DFT results

With r2SCAN, we obtain for WSi2N4 (space group No. 187) a density of 6.23 g/cm³ and a cohesive energy of 6.31 eV/atom.